Computed values

| crystal | space group | case | theory | remark | result |
|---|---|---|---|---|---|
| a-InGaZnO$_{4}$ at a low density of 5.24 g/cm³ | - | O atom (neighbours Ga at 1.85 Å (which has 4 O), In at 2.02 Å (5 O), In at 2.08 Å (5 O)), defect-free, quenched sample 6, 1 eV broadening, energy scale calibrated to ZnO's measured peak | r2SCAN with half a core hole | not checked against measurements; a learned potential made the glass | oxygen K-edge photoabsorption cross section at peak 1 of 2 0.76 Mb; O K-edge XANES peak height (absolute cross section, 2nd of 2 peaks) 1.26 Mb |
| N substituting for O near the interface of Al$_{2}$O$_{3}$ on GaN(0001) | - | 1.8 Å into the amorphous Al2O3 from interface 2, the N face, (000-1), of GaN against Al2O3, at a site bonded to 3 Al | DFT (r2SCAN) | one site in one model; shallow levels aren't counted; the defect moves or rebonds away from this site | stable charge state at the VBM of GaN 0.00 e; stable charge state at the CBM of GaN -1 e |
| parallel bilayer of H-WTe2 on SnS2 in AbC CaC stacking | - | sites lettered from the bottom, anions in capitals, strained to a common lattice | r2SCAN+rVV10 | not checked against measurements; rough, as the gap is nearly or fully closed | energy relative to AbC AbA stacking 71.93 meV per unit cell; d$_{int}$ (distance between the layers' facing atomic planes) 3.996 Å; potential step ΔV (upper minus lower vacuum) 178.6 mV |
| amorphous In-Ga-Zn oxide (In:Ga:Zn = 3:2:1) | - | Ga atom (bonded to 4 O; 3.27 Å from the defect) at an O vacancy with one H 2.8 Å away (charge -1; as H on metal; the missing O was bonded to 4 In; the metals nearest to the vacant site are In at 1.7 Å, In at 2.0 Å, In at 2.2 Å, In at 2.4 Å and Ga at 3.4 Å) | HSE06 on r2SCAN geometries | such values missed their lab check; a learned potential made the glass; it may ionize in a larger cell; metals trap two of the electrons, and in HSE06 such forms are almost never as stable as charge +1 | ⁷¹Ga NMR quadrupolar coupling parameter C_Q 12.2 MHz |
| interstitial O near the interface of amorphous Al2O3 on amorphous In3GaZn2O8 | - | 2.4 Å into the amorphous In3GaZn2O8 from interface 1, bonded to 2 Ga + 1 O at charge +2, bonded to 2 Ga + 1 Zn at charge -2, Fermi level at the VBM of amorphous In3GaZn2O8, against O2 molecules | HISS | one site in one model; the defect moves or rebonds away from this site; not checked against measurements | E$_{f}$ (q = +1) -0.45 eV; E$_{f}$ (q = 0) 1.09 eV |
| ZrCl$_{4}$ on fluorinated wurtzite ZnO(0001) (5.6 bridging F/nm²) | - | coverage 0.92 per nm², intact | r2SCAN+rVV10 | the slab has an unscreened polarization field; at best metastable, as a reacted form is lower in r2SCAN+rVV10; a bond of the surface opens | shortest Cl_ads–Zn_surf bond distance 2.33 Å; shortest Zr_ads–F_surf bond distance 2.07 Å; maximum adsorption-induced Zr–Cl bond length change 0.320 Å |
| InN (indium(III) nitride) | P6$_{3}$mc | wurtzite structure, in shear on (10-10) along [-12-10], other stresses relaxed | DFT (r2SCAN) | on a k-mesh that may miss the band edges | calculated band gap at 0% shear strain 0.00 eV; calculated band gap at 1.4% shear strain 0.00 eV; calculated band gap at 3.5% shear strain 0.00 eV; calculated band gap at 7% shear strain 0.00 eV; calculated band gap at 10.5% shear strain 0.00 eV; calculated band gap at 14% shear strain 0.00 eV |
| α-cristobalite SiO2(101) with 4.9 single silanols per nm² | - | reaction O-InMe2* + MeNH2 → O-InMe(NHMe)* + CH4 (co-reactant's ligand exchange; following O-H* + InMe3 → O-InMe2* + CH4; the grafted In is bonded to one O and one OH of the surface), 1.63 nm² cell | HSE06-D3(BJ)//r2SCAN+rVV10 with a ωB97M-V cluster correction | not checked against measurements; includes a rearrangement of the surface | adsorption energy prior to reaction (negative values indicate binding) -1.04 eV |
| a Ge dangling bond (backed by two Si and one Ge) near the interface of SiO2 on relaxed Si0.5Ge0.5(001) | - | 1.4 Å into the Si0.5Ge0.5 from interface 1, total charge 0, reaction: Ge-Cl + H2O → Ge-OH + HCl | HISS | one path at one site in one model; more than one step, with one saddle converged; not checked against measurements | activation energy of the forward reaction 0.86 eV |
| interstitial H near the interface of Si3N4 on Si(111) | - | 0.6 Å into the amorphous Si3N4 from interface 1, bonded to 1 N at charge +1, bonded to 1 Si at charge -1 | TASK | one site in one model; one charge is only metastable; its rebonding leaves an atom further out short of a bond; its depth differs with its charge; the same calculation in HSE06 missed its lab check | +1/0 trap level above the silicon valence band edge 3.06 eV |
| Al$_{8}$SbAs$_{7}$ | F$\bar{4}$3m | Ag incorporated on the Al sublattice, an ordered alloy, on the 16e site with 4 As neighbours at a mean 2.48 Å | hybrid DFT (HSE06) | - | r$_{min}$(Ag–As), charge state q = 0 2.55 Å; distance of the Ag atom from the lattice site, charge 0 0.04 Å; r$_{min}$(Ag–As), charge state q = -1 2.56 Å; distance of the Ag atom from the lattice site, charge -1 0.02 Å; r$_{min}$(Ag–As), charge state q = -2 2.55 Å; distance of the Ag atom from the lattice site, charge -2 0.03 Å |
| a single Hf adatom at a close-packed step of Pt(100) | - | - | DFT (PBEsol) | the same calculation in r2SCAN+rVV10 missed its lab check on barriers; the adatom is metastable, as it's lower once it enters or rearranges the surface | terrace migration energy for hopping, upper terrace 1.588 eV; edge-diffusion activation barrier at the lower step edge (hop mechanism) 0.885 eV; descent saddle-point energy for the hop mechanism, relative to the upper-edge adsorption site 1.950 eV; Ehrlich–Schwoebel barrier for hopping (step-descent saddle energy minus terrace saddle energy) 0.664 eV; exchange barrier for interlayer transport down the step, measured from the upper-edge site 0.574 eV; additional step-edge barrier for exchange descent, taken as descent saddle energy minus terrace saddle energy -0.712 eV |